Computed values

According to r2SCAN on r2SCAN+rVV10 geometries, an isolated slab with 6 metal-atom layers built from bulk P42/nmc ZrO2 in the (101) orientation (indexed on a 3.6 × 3.6 × 5.2 Å cell, with 2 H2O taken up on each face, doped with 1 Si for Zr per 45 Å² cell, dopants in the middle layers) (remark: not checked against measurements) has a ΔE_sol (reactant α-cristobalite, product m-ZrO2) of 1.144 eV per Si.